Mn3AlB4 (space group No. 47) by MS1 -> mean density of states in a window of roughly ±0.2 eV centred on EF 0.244 states/eV per atom, spin polarization P close to the Fermi level -1.56 %, largest on-site spin moment 1.819 Bohr magnetons
TiPtTe4 (space group No. 10) by PBEsol+SOC -> mean density of states in a window of roughly ±0.2 eV centred on EF 0.667 states/eV per atom
Ti2S2SeTe (space group No. 8) by DFT (LDA) -> mean density of states in a window of roughly ±0.2 eV centred on EF 0.339 states/eV per atom
IrNiP (space group No. 129) by TM -> mean density of states in a window of roughly ±0.2 eV centred on EF 0.099 states/eV per atom
SrPdCoAl5 (space group No. 44) by HLE17 -> mean density of states in a window of roughly ±0.2 eV centred on EF 0.466 states/eV per atom
Cr3Fe (space group Cmcm), -1.6% biaxial strain in the (001) plane by DFT (r2SCAN) (remark: doubtful: the cells may be in different spin or electronic states, so their differences needn't come from the stated change) -> mean density of states in a window of roughly ±0.2 eV centred on EF 0.851 states/eV per atom
PdNb2Se6 (space group C2/m) by LDA (VWN) -> mean density of states in a window of roughly ±0.2 eV centred on EF 0.223 states/eV per atom
TiCo (space group No. 123), on the lattice of TiIr by DFT (LDA) -> mean density of states in a window of roughly ±0.2 eV centred on EF 1.375 states/eV per atom, mean magnitude of the group velocity on the Fermi surface 2.735 10⁵ m/s, largest on-site spin moment 0.000 Bohr magnetons
SnSi8C (space group No. 160), -2.4% uniaxial strain along [11-20], other dimensions held by HSEsol -> mean density of states in a window of roughly ±0.2 eV centred on EF 0.096 states/eV per atom, strain energy 4.967 meV/atom, σ_uniaxial (tensile > 0) -3.877 GPa
TaNbCr2Co2 (space group No. 44) by v2-sregTM -> mean density of states in a window of roughly ±0.2 eV centred on EF 1.321 states/eV per atom
CmSe2 (space group No. 225) by rMS-RPBEl -> mean density of states in a window of roughly ±0.2 eV centred on EF 0.622 states/eV per atom, mean magnitude of the group velocity on the Fermi surface 3.939 10⁵ m/s, spin polarization P close to the Fermi level 39.62 %, largest on-site spin moment 6.703 Bohr magnetons
Hf4Zr2FeAs2 (space group No. 38), -1% uniaxial strain along [010] by r2SCAN+SOC -> mean density of states in a window of roughly ±0.2 eV centred on EF 0.800 states/eV per atom
RhCu7 (space group P-6m2) by DFT (r2SCAN) -> mean density of states in a window of roughly ±0.2 eV centred on EF 0.375 states/eV per atom
Zr2PtPd3Si4 (space group No. 115) by HISS+SOC -> mean density of states in a window of roughly ±0.2 eV centred on EF 0.263 states/eV per atom
tetragonal TaRu, +0.75% uniaxial strain along [001] by SG4 -> mean density of states in a window of roughly ±0.2 eV centred on EF 0.981 states/eV per atom, mean magnitude of the group velocity on the Fermi surface 4.978 10⁵ m/s, strain energy 0.280 meV/atom, σ_uniaxial (tensile > 0) 1.307 GPa
Hf2Ti2Al3 (space group P6/mmm), +1.5% uniaxial strain along [1-100] by SCAN+rVV10 -> mean density of states in a window of roughly ±0.2 eV centred on EF 0.470 states/eV per atom, strain energy 2.585 meV/atom, σ_uniaxial (tensile > 0) 3.115 GPa
Pb4N2HBr (space group No. 166) by DFT-PBEsol -> mean density of states in a window of roughly ±0.2 eV centred on EF 0.198 states/eV per atom
TaWNbC3 (space group No. 156) by DFT-PBEsol -> mean density of states in a window of roughly ±0.2 eV centred on EF 0.394 states/eV per atom
Zr2Rh4FeNi (space group No. 65) by DFT (r2SCAN) -> mean density of states in a window of roughly ±0.2 eV centred on EF 0.490 states/eV per atom, spin polarization P close to the Fermi level -45.35 %, largest on-site spin moment 3.360 Bohr magnetons
Cu3Au-type HfPt3 by MN15-L -> mean density of states in a window of roughly ±0.2 eV centred on EF 0.069 states/eV per atom
SbTeSe3 (space group No. 11), at 6 GPa by DFT-PBEsol -> mean density of states in a window of roughly ±0.2 eV centred on EF 0.237 states/eV per atom
CoNi4Al5 (space group P3m1), at 4 GPa by DFT (LDA) -> mean density of states in a window of roughly ±0.2 eV centred on EF 0.705 states/eV per atom, spin polarization P close to the Fermi level -20.54 %, largest on-site spin moment 0.858 Bohr magnetons
Rh4Fe (space group No. 166) by DFT-PBEsol -> mean density of states in a window of roughly ±0.2 eV centred on EF 1.279 states/eV per atom, spin polarization P close to the Fermi level -5.19 %, Voigt–Reuss–Hill shear modulus 151.5 GPa, Young's modulus (Voigt–Reuss–Hill average) 381.6 GPa, elastic constant C11 498.2 GPa, elastic constant C12 161.9 GPa
Pd2AuAgSn4 (space group No. 164), +1% uniaxial strain along [0001] by hybrid DFT (HSE06) -> mean density of states in a window of roughly ±0.2 eV centred on EF 0.292 states/eV per atom